Relaxed structures from a DFT study of the reaction O-H* + WF6 → O-WF5* + HF (first ligand exchange) on hydroxylated monoclinic HfO2(-111), with 2.3 terminal OH, 2.3 bridging OH and 2.3 H2O per nm²

They can include metastable forms, forms that only their symmetry keeps from distorting, and reference structures, such as a clean host or a free molecule. Many lattices were held, and may come from another functional. Learned potentials proposed many of the starting structures, and made any amorphous part.

A slab (5 F, 23 H, 36 Hf, 84 O and 1 W atoms), relaxed in r2SCAN+rVV10 with the first 54 atoms held:
149
Lattice="11.8704 0 0 -4.9449 11.0328 0 0 0 27.5" pbc="T T F"
H 5.781 0.335 6.001
H 0.175 4.016 6.001
H 6.436 7.677 6
H 2.74 1.61 6.149
H 3.403 8.965 6.148
O 3.085 2.509 6.249
H 2.27 3.106 6.204
H 9.008 5.277 6.155
H 8.532 6.772 6.205
O 3.746 9.864 6.249
H 2.931 10.46 6.204
O -2.521 6.178 6.25
O 6.57 0.337 6.549
O 7.226 7.679 6.548
O 0.965 4.016 6.55
H 7.351 2.435 6.778
H 1.745 6.111 6.779
H -3.86 9.795 6.774
O 7.866 3.129 7.224
O 2.26 6.805 7.224
O -3.345 10.486 7.223
O 10.631 0.476 7.784
O 5.025 4.154 7.785
O -0.58 7.831 7.784
O 4.208 0.469 7.934
O -1.397 4.146 7.936
O 4.867 7.824 7.935
Hf 9.511 2.274 8.338
Hf 3.906 5.952 8.338
Hf -1.699 9.63 8.337
Hf 3.778 2.548 8.42
Hf -1.828 6.225 8.42
Hf 4.438 9.903 8.42
O 8.237 0.675 8.486
O 2.632 4.353 8.487
O -2.974 8.031 8.483
Hf 6.253 0.118 8.597
O 1.75 1.951 8.561
Hf 0.649 3.796 8.598
O 8.016 5.628 8.565
Hf 6.913 7.473 8.598
O 2.41 9.307 8.561
Hf 0.501 0.396 8.899
Hf 6.766 4.074 8.9
Hf 1.161 7.751 8.899
O 5.815 2.093 9.198
O 0.21 5.771 9.199
O 6.476 9.449 9.198
O -0.583 2.231 9.48
O 5.682 5.909 9.48
O 0.077 9.586 9.479
O 8.479 3.11 9.806
O 2.873 6.789 9.806
O -2.731 10.466 9.805
O 3.746 2.859 10.443
O -1.861 6.536 10.463
O 4.407 10.221 10.451
O 6.61 0.162 10.839
O 1.015 3.84 10.831
O 7.29 7.539 10.837
O 0.206 0.278 11.031
O 6.476 3.985 11.019
O 0.86 7.657 11.022
Hf 5.465 2 11.346
Hf -0.138 5.671 11.349
Hf 6.118 9.35 11.345
O 4.851 7.77 11.523
O 4.203 0.415 11.594
Hf -0.263 2.288 11.614
O -1.401 4.089 11.569
Hf 5.999 5.99 11.606
Hf 0.382 9.663 11.658
O 9.655 1.676 11.839
Hf 8.511 3.496 11.8
Hf 2.898 7.189 11.801
O -1.571 9.039 11.821
Hf -2.689 10.839 11.827
O 4.054 5.378 11.858
Hf 8.378 0.1 12.028
Hf 2.79 3.786 12.015
Hf -2.805 7.453 12.05
O 1.788 1.798 12.383
O 8.04 5.509 12.389
O 2.396 9.184 12.391
O 7.235 1.945 12.543
O 1.63 5.636 12.554
O -3.985 9.283 12.618
O 4.495 2.899 12.906
O -1.08 6.585 12.947
O 5.106 10.171 12.938
O -0.212 2.704 13.6
O 6.087 6.525 13.595
O 0.365 10.005 13.704
O 8.853 3.557 13.903
O 3.217 7.265 13.918
O -2.302 10.864 13.985
O 2.435 3.71 14.127
O 8.023 0.033 14.171
O -3.081 7.422 14.223
O 0.153 0.165 14.532
Hf 1.486 1.699 14.495
Hf 7.74 5.413 14.496
Hf 2.117 9.085 14.526
O 6.468 3.887 14.595
Hf 7.623 2.034 14.759
Hf 2.005 5.652 14.758
Hf -3.679 9.368 14.757
Hf 4.472 3.321 14.92
O 0.017 5.054 14.853
Hf 5.111 10.623 14.934
O 5.654 1.504 14.984
Hf -1.082 6.789 14.995
O 0.907 7.471 14.954
Hf -1.28 3.479 15.076
Hf 4.985 7.23 15.08
O 6.316 8.843 15.14
Hf 4.392 0.006 15.259
O 9.655 1.606 15.387
O 4.039 5.378 15.404
O 3.243 1.769 15.543
O 9.481 5.27 15.576
O 3.895 8.998 15.611
O -1.554 8.903 15.822
O 1.176 10.078 16.126
O 0.359 2.578 16.168
O 6.597 6.258 16.165
F -3.258 10.627 16.415
H 0.902 3.267 16.61
O 7.541 2.573 16.74
H 7.153 6.847 16.703
O 1.717 5.079 16.754
F -3.625 8.372 16.926
O 5.208 3.529 17.033
H 1.05 9.658 16.989
H 11.237 0.785 17.077
H 6.122 3.072 17.092
H 5.432 4.472 17.091
H 0.367 5.83 17.125
O -0.49 6.363 17.149
O 5.853 10.947 17.105
H 2.484 5.073 17.335
H 8.123 2.16 17.383
O -1.038 10.905 17.441
H 6.519 10.343 17.464
W -1.967 9.42 17.626
H -0.304 7.114 17.739
F -0.167 8.75 18.047
F -3.196 10.263 18.766
F -2.16 8.098 18.948
